DFT results

crystal & symmetry & case & method & remark & formation energy [eV] \\
\hline
La2 Lu1 O6 Sc1 & Pm & V_O[0] defect (site 1 of 6), relative to the pure elements, supercell of 30 atoms & r2SCAN+D3(BJ)-ATM & - & 6.69 \\
CSi4 & C2/m & neutral Si vacancy (site 2 of 4), 30-atom cell, Si-rich & revPBE & doubtful: it includes the strain energy of another functional's geometry & 0.64 \\
Ga5Al3As8 & P3m1 & neutral Ga vacancy (site 4 of 5), 48-atom cell, from the pure elements & RPBE & doubtful: it includes the strain energy of another functional's geometry & 2.70 \\
Bi1 Ge1 Sb1 Se4 & R3m & V_Se[0] defect (next to 3 Bi and 3 Ge), relative to the pure elements, supercell of 28 atoms & rev-vdW-DF2 & - & 1.70 \\